Simulation summary

1. MnK2Si3O9 (space group R3, rhombohedral): PBE+U largest spin moment on one atom 3.140 μB
2. TiZrSi2O8 (space group Pm, monoclinic): PBEsol energy of formation -2.99 eV per atom
3. Al8AgCuNi2Pt4 (space group Imm2, orthorhombic): PBEsol density of states within about 0.4 eV of the Fermi level 0.293 states/eV per atom
4. GaIn3N4 (space group P3m1, trigonal), uniaxial [0001] strain of +1.6%: PBE mean transverse strain -0.400 %
5. Pb3Sn3Si2 (space group P3m1, trigonal): r2SCAN energy of formation 0.28 eV per atom
6. 2H-tungsten ditelluride (space group P6_3/mmc, hexagonal): r2SCAN (remark: doubtful: it includes the strain energy of another functional's geometry) energy of formation -0.07 eV per atom [observed: WTe2 (Pmn21): formation enthalpy -38 kJ/mol (single crystal, 298.15 K, fluorine combustion calorimetry)]
7. Zn2SSe (space group P3m1, trigonal), biaxially strained by -3% in the (0001) plane: Stillinger-Weber (force field) energy relative to the unstrained cell 18.61 meV/atom, mean in-plane stress, positive in tension -5.194 GPa
8. Sn2AuPd (space group P-3m1, trigonal), uniaxial [0001] strain of -1.5%: revPBE computed band gap 0.00 eV
9. ZrTa2C3 (space group Cmcm): PBEsol density 11.79 g/cm³, mean distance to the nearest neighbour 2.225 Å, lattice constant a 4.511 Å, lattice constant b 13.53 Å, lattice constant c 4.514 Å, mean distance from the Zr site to its 6 nearest neighbours 2.269 Å
10. Nb7TaC4N4 (space group C2, monoclinic), biaxially strained by +2.4% in the (001) plane: r2SCAN lattice constant a 8.490 Å, lattice constant b 10.66 Å, lattice constant c 5.745 Å, density 8.436 g/cm³, mean distance to the nearest neighbour 2.218 Å, shortest distance from Ta to its first shell of neighbours 2.219 Å
11. MnCoNi2 (space group C2/m): MEAM (force field) bulk modulus 187 GPa
12. thallium indium diselenide (space group I4/mcm, tetragonal): HSE06 computed band gap 0.83 eV [observed: band gap 1.2 eV (indirect)]
13. TaLaBa2S6 (space group Fm-3m, cubic), pressurized to 4 GPa: MACE-MPA-0 (machine-learned potential) shear modulus (Hill average) 22.22 GPa, Young's modulus (Hill average) 60.99 GPa, elastic constant C11 158.8 GPa, elastic constant C12 40.28 GPa, elastic constant C44 9.87 GPa
14. PtNi2Fe5 (space group Pm, monoclinic), pressurized to 6 GPa: PBE density of states within about 0.2 eV of the Fermi level 0.952 states/eV per atom, spin polarisation near the Fermi level -57.43 %, largest spin moment on one atom 2.641 μB
15. Zr3SSe4Te (space group P3m1, trigonal): r2SCAN density of states within about 0.2 eV of the Fermi level 0.130 states/eV per atom
16. Ga2PAs (space group P3m1, trigonal): WC computed smallest direct gap 0.862 eV [observed: GaP0.5As0.5 (alloy, F-43m): smallest direct gap 2.04 eV (polycrystal, 1e+17 carriers per cm³, 300 K, electroreflectance)]
17. zinc germanium nitride (space group R-3m, rhombohedral): r2SCAN hole mass (harmonic mean over directions) 0.626 m_e
18. tantalum (space group Im-3m, cubic), +1.5% (001) biaxial strain, out-of-plane dimension fixed: PBEsol (remark: doubtful) energy relative to the unstrained cell 10.46 meV/atom
19. Ga5CoY (space group P4/mmm, tetragonal): PET-OMat-S (machine-learned potential) energy of formation -0.45 eV per atom
20. Sc4In3YN8 (space group Pm), -0.8% biaxial strain in the (001) plane: PET-MAD-S 1.6 (machine-learned potential) volume 12.0 Å³ per atom
21. WNbSe2Te2 (space group P3m1, trigonal), uniaxial [1-100] strain of +2.4%: rev-vdW-DF2 volume 23.9 Å³ per atom
22. MoSnO5 (space group Amm2, orthorhombic), pressurized to 15 GPa: r2SCAN+D3(BJ) (remark: doubtful) density of states within about 0.2 eV of the Fermi level 0.120 states/eV per atom
23. NbTiNO3 (space group P2_1, monoclinic): MACE-MPA-0 (machine-learned potential) lowest optical phonon at the zone centre (negative if imaginary) 107.4 cm⁻¹
24. NiFeSbBr (space group P3m1, trigonal): PET-OMat-S (machine-learned potential) (remark: doubtful: it relaxed to a cell whose proportions differ from the given one's by over 8%) volume 20.2 Å³ per atom